DFT results

Sc2Te3 (P-1), neutral Te vacancy (site 3 of 6), 40-atom cell | r²SCAN | mean radial shift ⟨Δr⟩ of the defect's first neighbours (negative if inward) 0.312 Å | max. displacement of host atoms 0.338 Å
Ti5InGa2 (I4/mcm), neutral In vacancy, 32-atom cell | r²SCAN | mean radial shift ⟨Δr⟩ of the defect's first neighbours (negative if inward) -0.267 Å | max. displacement of host atoms 1.212 Å
ScHf3Al8 (P3m1, trigonal), Sc_{Hf}^{0} defect (next to 12 Al, 3 Hf and 1 Sc), supercell size: 36 atoms | r²SCAN | mean radial shift ⟨Δr⟩ of the defect's first neighbours (negative if inward) 0.012 Å | max. displacement of host atoms 0.018 Å
HfZr2VTe8 (P2/m, monoclinic), Vac_{Te}^{0} defect (site 1 of 4), supercell size: 24 atoms | r2SCAN+D3(BJ) | mean radial shift ⟨Δr⟩ of the defect's first neighbours (negative if inward) 0.294 Å | max. displacement of host atoms 0.315 Å
Sr4HfCoO8 (Cmmm, orthorhombic), V_{Sr}^{0} defect (site 1 of 2), supercell size: 28 atoms | r²SCAN | mean radial shift ⟨Δr⟩ of the defect's first neighbours (negative if inward) 0.126 Å | max. displacement of host atoms 0.239 Å
RuNiCu8Al2 (P3m1), neutral Ru-on-Cu antisite (site 8 of 8), 36-atom cell | r²SCAN (remark: doubtful: the result may have an error that comes from the set-up or the analysis) | mean radial shift ⟨Δr⟩ of the defect's first neighbours (negative if inward) 0.014 Å
SrCo6S8 (R-3, rhombohedral), V_{Co}^{0} defect, supercell size: 30 atoms | r²SCAN | mean radial shift ⟨Δr⟩ of the defect's first neighbours (negative if inward) 0.037 Å | max. displacement of host atoms 0.191 Å
zinc indium selenide (P-42m, tetragonal), V_{Zn}^{0} defect, supercell size: 28 atoms | r²SCAN | mean radial shift ⟨Δr⟩ of the defect's first neighbours (negative if inward) -0.406 Å | max. displacement of host atoms 0.566 Å
KTiS2 (R3m), neutral Ti vacancy, 28-atom cell | r²SCAN | mean radial shift ⟨Δr⟩ of the defect's first neighbours (negative if inward) 0.120 Å | max. displacement of host atoms 0.171 Å
Zr3RhCu2Al3 (P31m, trigonal), V_{Al}^{0} defect, supercell size: 27 atoms | r²SCAN | mean radial shift ⟨Δr⟩ of the defect's first neighbours (negative if inward) 0.007 Å | max. displacement of host atoms 0.087 Å
Cu2PtC6N8H6 (P-3m1, trigonal), C_{Cu}^{0} defect, supercell size: 69 atoms | r2SCAN+D3(BJ) | mean radial shift ⟨Δr⟩ of the defect's first neighbours (negative if inward) 0.079 Å | max. displacement of host atoms 0.222 Å
CsLiTeCl6 (P312, trigonal), V_{Cl}^{0} defect, supercell size: 27 atoms | r²SCAN | mean radial shift ⟨Δr⟩ of the defect's first neighbours (negative if inward) 0.112 Å | max. displacement of host atoms 0.542 Å
VCu5Al2 (Pmmm, orthorhombic), Vac_{Cu}^{0} defect (next to 4 Al, 2 Cu and 2 V), supercell size: 32 atoms | r²SCAN | mean radial shift ⟨Δr⟩ of the defect's first neighbours (negative if inward) -0.104 Å | max. displacement of host atoms 0.143 Å
TmNi4Au (F-43m), neutral Au-on-Tm antisite, 24-atom cell | PBEsol | mean radial shift ⟨Δr⟩ of the defect's first neighbours (negative if inward) -0.025 Å | max. displacement of host atoms 0.032 Å
Zn7S6Te (R3m, rhombohedral), V_{Zn}^{0} defect (site 6 of 7), supercell size: 42 atoms | r²SCAN | mean radial shift ⟨Δr⟩ of the defect's first neighbours (negative if inward) -0.084 Å | max. displacement of host atoms 0.368 Å
Ta2Nb3Ru5 (P2/m, monoclinic), Ta_{Ru}^{0} defect (next to 4 Nb, 6 Ru and 4 Ta), supercell size: 30 atoms | r²SCAN | mean radial shift ⟨Δr⟩ of the defect's first neighbours (negative if inward) 0.017 Å | max. displacement of host atoms 0.057 Å
Hf3TaSe8 (P-3m1, trigonal), V_{Hf}^{0} defect (site 2 of 2), supercell size: 36 atoms | r2SCAN+D3(BJ) | mean radial shift ⟨Δr⟩ of the defect's first neighbours (negative if inward) -0.057 Å | max. displacement of host atoms 0.090 Å
Ni3Sn2Sb2 (P1, triclinic), V_{Ni}^{0} defect (next to 2 Ni, 3 Sb and 3 Sn), supercell size: 35 atoms | r²SCAN | mean radial shift ⟨Δr⟩ of the defect's first neighbours (negative if inward) -0.040 Å | max. displacement of host atoms 0.155 Å
MgLa2Ni3Sb4 (P-4m2, tetragonal), Ni_{Sb}^{0} defect (site 3 of 3), supercell size: 30 atoms | r²SCAN | mean radial shift ⟨Δr⟩ of the defect's first neighbours (negative if inward) -0.225 Å | max. displacement of host atoms 0.640 Å
Ga2Al3N2P3 (P1, triclinic), V_{P}^{0} defect (site 1 of 3), supercell size: 30 atoms | r²SCAN | mean radial shift ⟨Δr⟩ of the defect's first neighbours (negative if inward) -0.161 Å | max. displacement of host atoms 0.369 Å
Fe2CoSnN (P4/mmm, tetragonal), N_{Sn}^{0} defect, supercell size: 30 atoms | PBEsol | mean radial shift ⟨Δr⟩ of the defect's first neighbours (negative if inward) -0.151 Å | max. displacement of host atoms 0.838 Å
HgPb2Br4 (C2/m, monoclinic), Br_{Hg}^{0} defect, supercell size: 35 atoms | r²SCAN | mean radial shift ⟨Δr⟩ of the defect's first neighbours (negative if inward) -0.095 Å | max. displacement of host atoms 0.498 Å
CdZn4SeTe4 (Cm, monoclinic), V_{Zn}^{0} defect (site 1 of 4), supercell size: 30 atoms | PBEsol | mean radial shift ⟨Δr⟩ of the defect's first neighbours (negative if inward) -0.175 Å | max. displacement of host atoms 0.196 Å
La5Rh2Ge (Fmmm, orthorhombic), Ge_{Rh}^{0} defect, supercell size: 32 atoms | r²SCAN | mean radial shift ⟨Δr⟩ of the defect's first neighbours (negative if inward) 0.062 Å | max. displacement of host atoms 0.171 Å
Sr5Ca3Si4 (Pm, monoclinic), V_{Si}^{0} defect (site 1 of 4), supercell size: 24 atoms | r²SCAN | mean radial shift ⟨Δr⟩ of the defect's first neighbours (negative if inward) 0.049 Å | max. displacement of host atoms 0.196 Å
AuCu5Ga2 (I4/mmm), neutral Au-on-Ga antisite, 32-atom cell | r²SCAN | mean radial shift ⟨Δr⟩ of the defect's first neighbours (negative if inward) 0.047 Å | max. displacement of host atoms 0.066 Å
Hf2TiNi4Ge4 (Immm, orthorhombic), Ge_{Ni}^{0} defect, supercell size: 33 atoms | r²SCAN | mean radial shift ⟨Δr⟩ of the defect's first neighbours (negative if inward) 0.051 Å | max. displacement of host atoms 0.321 Å
InGa3Se3S (R3m, rhombohedral), V_{Ga}^{0} defect (next to 1 Ga and 3 Se), supercell size: 32 atoms | r2SCAN+D3(BJ) | mean radial shift ⟨Δr⟩ of the defect's first neighbours (negative if inward) 0.209 Å | max. displacement of host atoms 1.188 Å
Mg4Ag3 (R-3, rhombohedral), V_{Mg}^{0} defect (next to 6 Ag and 8 Mg), supercell size: 28 atoms | r²SCAN (remark: doubtful: the result may have an error that comes from the set-up or the analysis) | mean radial shift ⟨Δr⟩ of the defect's first neighbours (negative if inward) -0.045 Å
Ti3NbAl2C2 (P3m1, trigonal), Nb_{Ti}^{0} defect (site 3 of 3), supercell size: 32 atoms | r²SCAN | mean radial shift ⟨Δr⟩ of the defect's first neighbours (negative if inward) 0.016 Å | max. displacement of host atoms 0.029 Å
YMnGe (Pnma), neutral Y vacancy, 24-atom cell | r²SCAN | mean radial shift ⟨Δr⟩ of the defect's first neighbours (negative if inward) -0.014 Å | max. displacement of host atoms 0.066 Å
PtPdSi2 (P21/m, monoclinic), V_{Si}^{0} defect (site 2 of 2), supercell size: 32 atoms | r²SCAN | mean radial shift ⟨Δr⟩ of the defect's first neighbours (negative if inward) -0.001 Å | max. displacement of host atoms 0.162 Å